With GGA-PBEsol, we obtain for the barium iridium arsenide BaIrAs2 (space group R-3m, No. 166) a N(E) within ~0.2 eV of E_F of 0.439 states/eV per atom, an average Fermi velocity of 5.446 10⁵ m/s, a VRH shear modulus G of 43.85 GPa, an E_VRH of 112.8 GPa, an elastic constant C11 of 175.3 GPa and an elastic constant C12 of 56.19 GPa.